Simulation summary

Crystal & Space group & System & Functional & Remark & Defect formation energy [eV] \\
\hline
LiBa$_3$Ta$_2$O$_9$ & P$\bar{3}$m1, #164 & neutral O vacancy (V$_{O}$) (next to 1 Li and 1 Ta), 30-atom cell, chemical potentials of the pure elements & r²SCAN & - & -0.36 \\
Cd$_3$Zn$_2$SeTe$_4$ & R3m, #160 & neutral Te vacancy (V$_{Te}$) (site 3 of 4), 40-atom cell, chemical potentials of the pure elements & vdW-DF3-opt2 & doubtful: it includes the strain energy of another functional's geometry & 2.65 \\
RuIr$_3$O$_8$ & Immm, #71 & neutral O vacancy (V$_{O}$) (site 1 of 3), 24-atom cell, chemical potentials of the pure elements & MACE-MPA-0 (machine-learned potential) & - & 3.77 \\
Ga$_6$NP$_5$ & C222, #21 & neutral Ga vacancy (V$_{Ga}$) (next to 1 N), 24-atom cell, chemical potentials of the pure elements & r²SCAN & - & 4.30 \\
Mg$_2$Au$_4$CuSn & R$\bar{3}$m, #166 & neutral Mg vacancy (V$_{Mg}$), 32-atom cell, chemical potentials of the pure elements & PET-OMat-S (machine-learned potential) & - & 1.15 \\
Y$_2$IrIn & P4/mmm, #123 & neutral Y-on-Ir antisite (Y$_{Ir}$), 32-atom cell, chemical potentials of the pure elements & r2SCAN+SOC & doubtful: it includes the strain energy of another functional's geometry & 2.60 \\
CdHgZn2Te4 & Pmm2 & neutral Zn vacancy, 32-atom cell, from the pure elements & LDA & doubtful & 1.53 \\
Mg$_3$Cd$_3$Zn$_2$S$_8$ & P$\bar{4}$, #81 & neutral Zn self-interstitial (Zn$_{i}$), 32-atom cell, chemical potentials of the pure elements & WC & doubtful: it includes the strain energy of another functional's geometry & 2.61 \\
Pb$_2$HfTiO$_6$ & Cm, #8 & neutral Pb vacancy (V$_{Pb}$) (site 1 of 2), 30-atom cell, chemical potentials of the pure elements & GGA-PBEsol & - & 4.52 \\
Sc3GaN4 & C2/m & neutral Ga vacancy, 32-atom cell, from the pure elements & PET-OMat-S (machine-learned potential) & - & 5.04 \\
HfFe$_2$Ge & Fm$\bar{3}$m, #225 & neutral Ge vacancy (V$_{Ge}$), 32-atom cell, chemical potentials of the pure elements & r2SCAN+rVV10 & doubtful: it includes the strain energy of another functional's geometry & 6.54 \\
LaTi$_2$FeO$_6$ & R3, #146 & neutral Fe vacancy (V$_{Fe}$), 40-atom cell, chemical potentials of the pure elements & BEEF-vdW & doubtful: it includes the strain energy of another functional's geometry & -1.71 \\